| compound | case | functional | remark | mixing enthalpy ΔH_mix with respect to Sn4S5Se3 and Ge4S5Se3 in the same 2D structure [meV per atom] |
|---|---|---|---|---|
| Ge3 S5 Se3 Sn1 | two-dimensional structure | rSCAN | doubtful: it includes the strain energy of another functional's geometry | 15.21 |
| Sn2Ge2S5Se3 | sheet | DFT (PBEsol) | - | 17.94 |